First-principles data

Compound & Symmetry & Case & Functional & Remark & Isotropic ⁶⁷Zn hyperfine coupling a [MHz] & Axial ⁶⁷Zn hyperfine coupling b (A∥ = a + 2b) [MHz] \\
\hline
wurtzite ZnO & P63mc & Li on Zn's site next to N on O's site, charge -1, spin 1/2, about C3v symmetry, nucleus: Zn with 1 N at 1.93 Å and 3 O at 1.98 to 2.02 Å, 1.93 Å from the atom with the most spin, mean of 3 alike & DD-PBE0 on HSE06 geometries & the isotropic part lacks core polarization & -25.3 & -2.36 \\